Simulation summary

formula	symmetry	system	method	remark	result
Ti3CN2	P4/nmm	(100) surface, 6.0 Å film	DFT-HSE06	-	density of states within about 0.2 eV of the Fermi energy 0.345 states/eV per atom
molybdenum gallium carbide (Mo2Ga2C)	P6_3/mmc	Al_Mo defect, substitution level 1/16	DFT-PBEsol	doubtful	substitution energy E_sub 0.97 eV
Sc2NbZn intermetallic	P4/mmm	(110) surface plane, d_slab = 6.5 Å	PBEsol+DMFT	-	largest long-lived d-shell local moment in the paramagnetic state 0.147 μ_B; largest unscreened (instantaneous) d-shell local moment 1.814 μ_B; quasi-particle mass in units of the bare band mass 1.034
Sn2La2O7 pyrochlore	-	Y_La defect, substitution level 1/8	PET-MAD-S 1.6 (machine-learned potential)	-	substitution energy E_sub -0.16 eV